crystal	system	method	remark	result
InGaZnO4 quenched into the amorphous state at 3 K ps⁻¹	O atom (bonded to 2 In and 1 Ga at 1.81 to 2.12 Å), pristine, quenched model 1	r2SCAN	such values missed their lab check; a learned potential made the glass	oxygen-17 quadrupolar coupling C_Q 4.90 MHz; electric field gradient asymmetry parameter 0.36
an isolated pair of neutral V and Ni atoms	lowest electronic state found, relative to the separate atoms	scalar-relativistic ωB97M-V	not checked against measurements	interaction energy ΔE_int at 0.2 Å 11730.9 eV; interaction energy ΔE_int at 0.25 Å 7115.2 eV; interaction energy ΔE_int at 0.3 Å 4567.2 eV; interaction energy ΔE_int at 0.35 Å 3095.4 eV; interaction energy ΔE_int at 0.4 Å 2196.1 eV; interaction energy ΔE_int at 0.45 Å 1575.7 eV
reaction H2* → 2 H* on Si-terminated C54-TiSi2(111)	-	rev-vdW-DF2	not checked against measurements	reaction energy with each species adsorbed separately -0.47 eV
loss of one O atom from adsorbed MoOI to the Mo(321) surface, leaving MoI* and O*	-	rev-vdW-DF2	-	molybdenum-oxygen distance in the activated complex (bond being broken) 2.53 Å; magnitude of the TS imaginary frequency with the slab atoms held fixed 109 cm^-1; Bader charge on the adsorbate in the transition state (net) -1.29 e; ΔE_ZPE‡ for the forward reaction -0.02 eV
cubic ZnTe	Ru at the Zn position (Ru_Zn)	DD-RSH-CAM	-	r_min(Ru–Te), charge state q = -1 2.66 Å; displacement of Ru from the lattice site in charge state -1 0.03 Å
aqueous cleavage of the Si-H bond of Si(SiH3)(CH3)(OH)-H (a cluster model of silicon with carbon) by F⁻	microsolvated by 3 extra waters, 1 mol/L etchant, associative route	r²SCAN-D4/SMD//B3LYP-D4	this method missed its lab check; in ωB97M-V/SMD it lies below a neighboring minimum, so is no barrier from that side	Gibbs free energy change at 25 °C from the separated reactants to transition state 1 (Si-F bond-forming step) 46.5 kJ/mol; ΔG(TS3, H transfer) vs. separated reactants at 25 °C 48.5 kJ/mol
one Mo atom on substrate-free graphene with a V6 hole (one C6 ring removed) and one F attached to each of its 6 rim atoms	-	RPBE on r²SCAN+rVV10 geometries	the same calculation in r2SCAN+rVV10 missed its lab check; a lower state that displaces an atom of the sheet isn't counted	adsorption energy at the most stable site, relative to the isolated atom (positive = bound) 0.22 eV; energy of the lowest-energy site referenced to the adatom on the pristine sheet -0.39 eV
freestanding (001)-oriented HfO2 thin film 6 cation layers thick, cut from the ferroelectric orthorhombic Pca2_1 phase	polar axis c, with 2 × (O added as a peroxide) on each face per 26 Å² cell, faces named by its polarization as cut	r²SCAN+rVV10	not checked against measurements; the film left that phase as it relaxed, and what it became depends on the search	mean bond length of peroxide O bound to 2 cations (at the polarization's negative face) 2.13 Å; mean Bader charge of peroxide O bound to 2 cations (at the polarization's negative face) -0.69 e